Computed values

crystal	case	method	remark	result
IrCl₃ + Zn → IrCl₂ + ZnCl reaction with all species adsorbed on Ir(111)	-	harmonic transition-state theory on RPBE//rev-vdW-DF2	a bond is so stretched that an adsorbate may be little more than its pieces; the saddle is only one stage's, and another may be higher; DFT didn't follow the whole path	log10(k_rev/s⁻¹) at 300 °C, per site at unit coverages 1.5
AlCl₂* + CuI* → AlCl₂I* + Cu* on θ-CuAl₂(001) (Al termination)	-	harmonic transition-state theory on optB88-vdW//rev-vdW-DF2	the same calculation in rev-vdW-DF2 missed its lab check on barriers; the surface itself rearranges; the saddle is only one stage's, and another may be higher; DFT didn't follow the whole path	log10(k_rev/s⁻¹) at 300 °C, per site at unit coverages 9.0
bond scission of adsorbed AlH₂Br that gives AlHBr* and H* on molybdenum (110)	-	harmonic transition-state theory on optB88-vdW//rev-vdW-DF2	the same calculation in rev-vdW-DF2 missed its lab check on barriers; a bond is so stretched that an adsorbate may be little more than its pieces	log10(k_rev/s⁻¹) at 300 °C, per site at unit coverages 10.7
splitting of surface-bound SiClF₃ into surface-bound SiF₃ and one chlorine adatom on the molybdenum/silicon-terminated (110) face of tetragonal MoSi₂	-	harmonic transition-state theory on RPBE//rev-vdW-DF2	-	log10(k_rev/s⁻¹) at 300 °C, per site at unit coverages -2.6; log10 of the reactive uptake coefficient per gas-surface collision at T = 300 °C -10.2
reaction Al(CH3CH(CH2)CH3)* + H* → Al* + CH3CH(CH3)CH3* on Al-terminated Al3Ta(110)	-	harmonic transition-state theory on optB88-vdW//rev-vdW-DF2	the same calculation in rev-vdW-DF2 missed its lab check on barriers	log10(k_rev/s⁻¹) at 300 °C, per site at unit coverages -4.5
Ru–PF₃ bond cleavage in adsorbed Ru(PF₃), giving Ru* + PF₃*, on Ru(0001)	-	harmonic transition-state theory on rev-vdW-DF2	this method missed its lab check on barriers	log10(k_rev/s⁻¹) at 300 °C, per site at unit coverages 8.6
reaction NbCl* + H* → Nb* + HCl* on Si-terminated NbSi₂(101̄2)	-	harmonic transition-state theory on rev-vdW-DF2	this method missed its lab check on barriers; the surface itself rearranges	log10(k_rev/s⁻¹) at 300 °C, per site at unit coverages 9.5
the reaction SiF3N(CH3)2* → SiF2N(CH3)2* + F* on Si-terminated NiSi2(111)	-	harmonic transition-state theory on RPBE//rev-vdW-DF2	DFT didn't follow the whole path	log10(k_rev/s⁻¹) at 300 °C, per site at unit coverages 2.3; log10 of the reactive uptake coefficient per gas-surface collision at T = 300 °C -17.7
the reaction Ti(C2H5)Br3* → TiBr3* + C2H5* on Al-terminated Al3Ti(110)	-	harmonic transition-state theory on r2SCAN+rVV10//rev-vdW-DF2	the same calculation in rev-vdW-DF2 missed its lab check on barriers; may include the slab's own magnetism; the program warned about an electronic state	log10(k_rev/s⁻¹) at 300 °C, per site at unit coverages 10.0
formation of SiH₃* and H* from SiH₄* on the Ni/Si-terminated NiSi(111) slab at an initial coverage of 2.6 Si* per nm²	lateral cell area: 1.16 nm²	harmonic transition-state theory on RPBE//rev-vdW-DF2	-	log10(k_rev/s⁻¹) at 300 °C, per site at unit coverages 1.8; log10 of the reactive uptake coefficient per gas-surface collision at T = 300 °C -8.0
dissociation of Si₃H₈* into SiH₃SiHSiH₃* and H* on the Si-terminated C54 TiSi₂(111) surface precovered with 10.3 Cl atoms/nm²	lateral cell area: 1.36 nm²	harmonic transition-state theory on optB88-vdW//rev-vdW-DF2	the same calculation in rev-vdW-DF2 missed its lab check on clean surfaces' barriers; the surface itself rearranges; the layer rearranges into a lower form than its reference; an adsorbed state may be short-lived; the layer rearranges into a higher form than its reference, and a lower one may exist; the layer has a lower arrangement that the search missed; counts from the reactant's rearranged layer; the top may be too high, as its layer is in a higher form than the reactant's; may include a further rebuilding of the surface	log10(k_rev/s⁻¹) at 300 °C, per site at unit coverages -3.5
the reaction Si2H6* → SiH3SiH2* + H* on Si-terminated CoSi2(111) precovered with 6.3 CH2CHCH2 per nm²	1.12 nm² cell	harmonic transition-state theory on r2SCAN+rVV10//rev-vdW-DF2	the same calculation in rev-vdW-DF2 missed its lab check on clean surfaces' barriers; the surface itself rearranges; the layer rearranges into a higher form than its reference, and a lower one may exist; the search may have missed a lower arrangement of the layer; the barrier may be too low, as DFT didn't follow the whole path; a lower path may have been missed	log10(k_rev/s⁻¹) at 300 °C, per site at unit coverages -0.2
Ta(NH)I₃* + H* → Ta(NH)I₂* + HI* on the N-terminated ε-TaN(101̄1) surface	-	harmonic transition-state theory on rev-vdW-DF2	this method missed its lab check on barriers; probably too high; only an estimate, as no saddle converged; a reactant or product has no intact minimum	log10(k_rev/s⁻¹) at 300 °C, per site at unit coverages -4.2
reaction TaH2Cp2* → TaH2(Cp)* + (Cp)* on Si-terminated TaSi2(10-12)	-	harmonic transition-state theory on RPBE//rev-vdW-DF2	the surface itself rearranges; the barrier may be far too high, as the path may not begin at the reactant's lowest pose	log10(k_rev/s⁻¹) at 300 °C, per site at unit coverages -3.3
reaction Co(cyclo[CCHCHCHCH])* → Co* + cyclo[CCHCHCHCH]* on Co/Si-terminated CoSi(100) precovered with 15.4 Si per nm²	lateral cell area: 1.17 nm²	harmonic transition-state theory on rev-vdW-DF2	this method missed its lab check on clean surfaces' barriers; the surface itself rearranges; the layer rearranges into a higher form than its reference, and a lower one may exist; the barrier may be too high, as the path starts above the reactants' lowest state; the saddle has no imaginary mode on a rigid slab	log10(k_rev/s⁻¹) at 300 °C, per site at unit coverages -7.2
SiCl₂I* dissociation to SiCl₂* + I* on Ni-terminated δ-Ni₂Si(100) (cell axes ordered b < a < c)	-	harmonic transition-state theory on optB88-vdW//rev-vdW-DF2	the same calculation in rev-vdW-DF2 missed its lab check on barriers	log10(k_rev/s⁻¹) at 300 °C, per site at unit coverages 7.8
the reaction Ti(Cp)* + H* → Ti* + CpH* on Si-terminated TiSi(210) (axes b < c < a)	-	harmonic transition-state theory on rev-vdW-DF2	this method missed its lab check on barriers; only an estimate, as no saddle converged	log10(k_rev/s⁻¹) at 300 °C, per site at unit coverages 8.5
bond scission of adsorbed CH₃N(CH)CH₃ that gives CH₃N(C)CH₃* and H* on cobalt (0001)	-	harmonic transition-state theory on optB88-vdW//rev-vdW-DF2	the same calculation in rev-vdW-DF2 missed its lab check on barriers	log10(k_rev/s⁻¹) at 300 °C, per site at unit coverages 5.1
the reaction Al(Me-amd)(CH3)2* → Al(Me-amd)(CH3)* + CH3* on Al/Rh-terminated RhAl(110)	Me-amd: N,N'-dimethylacetamidinate	harmonic transition-state theory on RPBE//rev-vdW-DF2	-	log10(k_rev/s⁻¹) at 300 °C, per site at unit coverages 4.6; log10 of the reactive uptake coefficient per gas-surface collision at T = 300 °C -13.1
Cl loss from adsorbed cyclo[CH(SiCl₃)CHCHCHCH] to give adsorbed cyclo[CH(SiCl₂)CHCHCHCH] and adsorbed Cl on Sc/Si-terminated ScSi(010) (axes ordered c < a < b)	-	harmonic transition-state theory on rev-vdW-DF2	this method missed its lab check on barriers; the program warned about an electronic state	log10(k_rev/s⁻¹) at 300 °C, per site at unit coverages -10.7
the reaction Al(CH3)3Cl* → Al(CH3)3* + Cl* on Rh(211)	-	harmonic transition-state theory on optB88-vdW//rev-vdW-DF2	the same calculation in rev-vdW-DF2 missed its lab check on barriers; the saddle is mainly another motion than the bond's breaking; further bonds break past the saddle	log10(k_rev/s⁻¹) at 300 °C, per site at unit coverages 2.4
Al(CH₃)₃I(ads) → Al(CH₃)₂I(ads) + CH₃(ads) on mixed-terminated (Al/Sc) Al₃Sc(111)	-	harmonic transition-state theory on optB88-vdW//rev-vdW-DF2	the same calculation in rev-vdW-DF2 missed its lab check on barriers; no saddle, as the path falls straight to the products	log10(k_rev/s⁻¹) at 300 °C, per site at unit coverages 6.0
Al(C₂H₅)₃* + RuCl₄* -> Al(C₂H₅)₃Cl* + RuCl₃* on Al-terminated RuAl (100)	-	harmonic transition-state theory on optB88-vdW//rev-vdW-DF2	the same calculation in rev-vdW-DF2 missed its lab check on barriers; a pose with a barely broken bond is lower; a bond is so stretched that an adsorbate may be little more than its pieces; close to its periodic image, so may depend on the cell's size; only an estimate, as no saddle converged	log10(k_rev/s⁻¹) at 300 °C, per site at unit coverages 7.1
the reaction C6H6* → cyclo[CCHCHCHCHCH]* + H* on Al-terminated γ-TiAl(110)	-	harmonic transition-state theory on RPBE//rev-vdW-DF2	-	log10(k_rev/s⁻¹) at 300 °C, per site at unit coverages 4.5; log10 of the reactive uptake coefficient per gas-surface collision at T = 300 °C -15.5